Calculated properties

[GGA-PBEsol] CaHf₂S₄ (P2/m, #10), wavelength: 633, thickness: 10: mean absorption of a small sphere in water from 400 to 700 nm = 11.2 μm² per μm³, mean absorption of a small sphere in water from 700 to 1350 nm = 20.4 μm² per μm³, mean ε2 of the transitions between bands from 800 to 2500 nm = 1.8
[r²SCAN] RbSbO₂ (C2/c, #15): volume = 21 Å³ per atom
[r2SCAN+rVV10] SrPt₂Al₂ (P4/nmm, #129): share of sunlight that a flat surface absorbs = 31 %, ratio of the second-greatest to the greatest of the three principal plasma energies = 1, mean absorption of a small sphere in water from 400 to 700 nm = 30.7 μm² per μm³
[LDA] Li2YF5 (Pmmn): density = 3.65 g/cm³
[HSE] AuAlS₂ (R-3m, #166): calculated band gap = 2.4 eV
[r2SCAN+rVV10, averaged at 300 K] SmAgSe₂ (P3m1, #156): mean hole mass = 0.82 mₑ
[r²SCAN] Nb₂AsN (P6₃/mmc, #194): density = 8.02 g/cm³, energy above competing phases = 211 meV/atom, cohesive energy = 5.99 eV/atom, states at Fermi level = 0.61 per eV per atom
[r²SCAN] InO(OH) (Pmn21): electronic permittivity by r2SCAN = 3.91
[r2SCAN+rVV10] K2PdH3 (Immm): volume = 17 Å³ per atom
[rev-vdW-DF2] CaBiS₂I (C2/m, #12): net magnetic moment = 0.0 μB per atom
[r2SCAN+rVV10] Cd₂CSe₂Br₄ (P2/m, #10): volume = 30 Å³ per atom
[r2SCAN+rVV10] Hf₂Sb₃Te (Cm, #8): formation energy = -0.6 eV per atom
[PBEsol with the coupling to phonons] PdAuSb₂ (P-3m1, #164): Sommerfeld coefficient γ = 5.58 mJ/(mol K²)
[r²SCAN] Li₂Ca₂(CO₃)₃ (R32, #155): density = 2.35 g/cm³, cohesive energy = 5.72 eV/atom
[full matrix elements in PBEsol, on HSE06's bands] RbSmSe₂ (R-3m, #166), carriers: both: electron mobility from full matrix elements = 37 cm²/(V s), hole mobility from full matrix elements = 19 cm²/(V s)
[HSE] CaGa₂N₂ (R-3m, #166): net magnetic moment = 0.0 μB per atom
[HSE] Cs₂KRhF₆ (Fm-3m, #225): calculated least direct gap = 4.69 eV
[HSE] ordered Mg₀.₅Zn₀.₅Ga₂N₂ (P-3m1, #164): calculated band gap = 2.4 eV
[r2SCAN+D4 with independent particles and r2SCAN+D4's gap] FeOCl-type zirconium nitride bromide: electronic permittivity by independent particles = 5.55, spread of the onset of absorption between polarisations = 1.79 eV
[r²SCAN] Y₃InH₄ (P4/mmm, #123): volume = 15 Å³ per atom
[r2SCAN+U] BeCrF₆ (R-3, #148): density = 3.66 g/cm³, energy above competing phases = 95 meV/atom
[HSE] SmCrSe₃ (Pnma, #62) (remark: 4f levels left out): calculated least direct gap = 0.68 eV
[r²SCAN] lithium monoboride (P6₃/mmc, #194): calculated band gap = 0.0 eV
[r2SCAN+rVV10] Cs₂KSbCl₆ (Fm-3m, #225): formation energy = -1.9 eV per atom